DFT results

At the r2SCAN level, the (311) surface of Sc6Mg2N [Fm-3m] shows a surface energy of 1.47 J/m2. According to r2SCAN, the gamma-disodium molybdate(010) surface has a surface energy of 0.16 J/m2. According to r2SCAN, the (101) surface of Nb12InSn3 [Pmmm] has a surface energy of 1.95 J/m2. At the r2SCAN level, the (100) surface of Pb15CdTe16 [Im-3m] shows a surface energy of 0.22 J/m2. According to r2SCAN, the V4Ga2N(001) surface [#141] has a surface energy of 1.73 J/m2. According to r2SCAN, the Sr3Ni2O6(001) surface [#139] has a surface energy of 0.68 J/m2. According to r2SCAN, the (130) surface of Sr3Mg2In9 [Immm] has a surface energy of 0.62 J/m2. According to r2SCAN+rVV10, the Ba3MgO(221) surface [#221] has a surface energy of 0.54 J/m2. According to r2SCAN, the SrCdAl3(101) surface [#107] has a surface energy of 0.96 J/m2. According to r2SCAN, the (001) surface of MoSi2-type Au2Al [I4/mmm] has a surface energy of 1.22 J/m2. At the r2SCAN+rVV10 level, the GaBi2Te(110) surface [#123] shows a surface energy of 0.35 J/m2. At the r2SCAN+rVV10 level, the Hg8Zn3TiTe12(111) surface [#1] shows a surface energy of 0.33 J/m2. According to r2SCAN, the (112) surface of Pd2CuIn [I4/mmm] has a surface energy of 1.27 J/m2. According to r2SCAN+rVV10, the AgZn2InPo4(110) surface [#121] has a surface energy of 0.34 J/m2. According to r2SCAN, the Cu6SnGe(010) surface [#25] has a surface energy of 1.13 J/m2. According to r2SCAN+rVV10, the KAg2NbSe4(010) surface [#40] has a surface energy of 0.18 J/m2. According to r2SCAN, the spinel tricobalt tetraoxide(111) surface has a surface energy of 1.86 J/m2. At the r2SCAN+rVV10 level, the CdZn2S3(110) surface [#36] shows a surface energy of 0.61 J/m2. At the r2SCAN+rVV10 level, the AgCd2GaSe4(110) surface [#121] shows a surface energy of 0.48 J/m2. According to r2SCAN, the NiRu(001) surface [#123] (ISPIN = 1) has a surface energy of 2.77 J/m2. According to r2SCAN, the thallic fluoride(110) surface [#71] has a surface energy of 0.21 J/m2. At the r2SCAN level, the Ag4HgGe2S7(010) surface [#9] (remark: perhaps lowered by a distortion) shows a surface energy of 0.37 J/m2. According to r2SCAN+rVV10, the Pt2Bi5(111) surface [#15] has a surface energy of 0.77 J/m2. At the r2SCAN level, the monocalcium gallate(110) surface [#33] (remark: may be polar) shows a surface energy of 1.31 J/m2. According to r2SCAN, the Mg8HgBe7Te16(101) surface [#82] (remark: may be polar) has a surface energy of 0.54 J/m2. According to r2SCAN, the Cu2Ga2SeS3(20-1) surface [#5] has a surface energy of 0.54 J/m2. According to r2SCAN, the Ir2Zn2B(041) surface [#63] has a surface energy of 1.75 J/m2. At the r2SCAN level, the NaCaTa2O6(001) surface [#65] shows a surface energy of 1.34 J/m2. According to r2SCAN, the Nb6FeRh(201) surface [#200] has a surface energy of 2.56 J/m2. At the r2SCAN level, the Zr2TcAl3(10-10) surface [#194] shows a surface energy of 1.76 J/m2. At the r2SCAN level, the Ti2GeSi(011) surface [#11] shows a surface energy of 1.60 J/m2. At the r2SCAN level, the Hf3Sn(112) surface [#139] shows a surface energy of 1.57 J/m2.